Simulation summary

transition-state theory on r²SCAN+rVV10 run on clean Si(001)-2×1, with its top layer of Ge, reaction Si (adatom) + Ge (top layer) → Si (top layer) + Ge (adatom) (an adatom's exchange into the top layer), 2.36 nm² cell (remark: not checked against measurements) finished: log10 of the rate constant in s⁻¹ at 400 °C = 5.9, log10 of the rate constant in s⁻¹ at 600 °C = 7.6, log10 of the rate constant in s⁻¹ at 800 °C = 8.6, log10 of the rate constant in s⁻¹ at 1000 °C = 9.3
transition-state theory on r²SCAN+rVV10 run on α-cristobalite SiO₂(101) terminated by 4.9 non-geminal single silanol groups per nm², reaction O-H* + Si(nPr)(OMe)3 → O-Si(nPr)(OMe)2* + MeOH (first ligand exchange), lateral cell area of 1.63 nm² (remark: this method missed its lab check on barriers; a higher saddle may lie on the way) finished: log10 of the rate constant in s⁻¹ from the adsorbed state at 100 °C = 1.0, log10 of the rate constant in s⁻¹ from the adsorbed state at 200 °C = 3.4, log10 of the rate constant in s⁻¹ from the adsorbed state at 300 °C = 4.9, log10 of the rate constant in s⁻¹ from the adsorbed state at 400 °C = 5.9
transition-state theory on r²SCAN+rVV10 run on (001)-oriented silicon with a clean 2×1 surface, reaction SiH3Cl(g) → SiH2Cl* + H* (dissociative adsorption) at facing atoms of two dimer rows (bare Si and bare Si), lateral cell size 2.36 nm² (remark: this method missed its lab check on barriers) finished: log10 of the rate constant (s⁻¹) for reaction from the adsorbed state at 800 °C = 11.9, log10 of the rate constant (s⁻¹) for reaction from the adsorbed state at 1000 °C = 12.0
transition-state theory on HSE06-D3(BJ)//r²SCAN+rVV10 run on Ge(100)-(2×1) with mixed SH/H termination, one SH and one H on every dimer, all SH on a common side of the row, etch step (*Ge)2(*GeH)Ge(SH) + HF(g) + HF(g) → (*Ge)2(*GeH)GeF + HF(g) + H2S(g) (HF replacing SH, with a second HF as the proton's relay), at a site where one Ge atom starts bonded to S at 2.26, Ge at 2.45, Ge at 2.46, Ge at 2.50 Å, 1.28 nm² cell (remark: r2SCAN+rVV10 missed its lab check on barriers; the products lie above the transition state) finished: log10 of the rate constant (s⁻¹) from the adsorbed state at 25 °C = -3.3, log10 of the rate constant (s⁻¹) from the adsorbed state at 250 °C = 3.2, log10 of the rate constant (s⁻¹) from the adsorbed state at 600 °C = 6.7